YbCuSb [P63/mmc] / r2SCAN / intrinsic resistivity at 300 K 24.9 uOhm cm
YRhGeH2 [P63/mmc] / r2SCAN / intrinsic resistivity at 300 K 39.4 uOhm cm
PtCuZn [Cmmm] / PBEsol / intrinsic resistivity at 300 K 5.4 uOhm cm
KBaSb2O6 [Fm-3m] / PBEsol / intrinsic resistivity at 300 K 45.5 uOhm cm
Rb2Cd2SnSb [P4mm] / r2SCAN / intrinsic resistivity at 300 K 37.6 uOhm cm
B2 YCd [Pm-3m] / r2SCAN / intrinsic resistivity at 300 K 27.6 uOhm cm
TaB [Cmcm] / r2SCAN / intrinsic resistivity at 300 K 9.0 uOhm cm; vs experimental value: resistivity = 100 μΩ cm (rhombic)
LiSc4Ru2Al [P4/mmm] / r2SCAN / intrinsic resistivity at 300 K 18.0 uOhm cm
Ba3In2Ge2 [Immm] / PBEsol / intrinsic resistivity at 300 K 144.3 uOhm cm
tantalum monosulfide (TaS) [P-6m2] / PBEsol / intrinsic resistivity at 300 K 19.9 uOhm cm
Y2CI [P63/mmc] / PBEsol / intrinsic resistivity at 300 K 43.7 uOhm cm
Hf2CN [R-3m] / r2SCAN / intrinsic resistivity at 300 K 10.9 uOhm cm
Ti3Fe4Si [P4/mmm] / PBEsol / intrinsic resistivity at 300 K 16.1 uOhm cm
YPd5Be2 [I4/mmm] / r2SCAN / intrinsic resistivity at 300 K 15.4 uOhm cm
Li2IrF [R-3m] / PBEsol / intrinsic resistivity at 300 K 14.4 uOhm cm
LuHgIn2 [P4/mmm] / r2SCAN / intrinsic resistivity at 300 K 12.3 uOhm cm
Ir2ZnAl [Fm-3m] / r2SCAN / intrinsic resistivity at 300 K 2.7 uOhm cm
NiRhBe2 [Fm-3m] / r2SCAN / intrinsic resistivity at 300 K 3.8 uOhm cm
YThAs2 [R-3m] / r2SCAN / intrinsic resistivity at 300 K 17.6 uOhm cm
TiTaS2 [P-6m2] / r2SCAN / intrinsic resistivity at 300 K 18.0 uOhm cm
Mg2Rh4TlPb [P4/mmm] / r2SCAN / intrinsic resistivity at 300 K 5.1 uOhm cm
CaPtGe [I41md] / PBEsol / intrinsic resistivity at 300 K 84.0 uOhm cm
MgPt5P [P4/mmm] / r2SCAN / intrinsic resistivity at 300 K 14.8 uOhm cm
Zr2SiAsPo2 [P-4m2] / PBEsol / intrinsic resistivity at 300 K 19.9 uOhm cm
Li2IrAl [F-43m] / r2SCAN / intrinsic resistivity at 300 K 6.4 uOhm cm
L21 Cu2TiAl / PBEsol / intrinsic resistivity at 300 K 16.5 uOhm cm
ScMo2 [Fd-3m] / r2SCAN / intrinsic resistivity at 300 K 23.2 uOhm cm
Ag3O [P-31m] / PBEsol / intrinsic resistivity at 300 K 36.8 uOhm cm
La2PBr2 [P-3m1] / r2SCAN / intrinsic resistivity at 300 K 50.3 uOhm cm
YSnSi [Cmcm] / PBEsol / intrinsic resistivity at 300 K 15.5 uOhm cm
BaPd3Zn2 [P6/mmm] / PBEsol / intrinsic resistivity at 300 K 9.3 uOhm cm
CaNi2Si2 [I4/mmm] / r2SCAN / intrinsic resistivity at 300 K 13.2 uOhm cm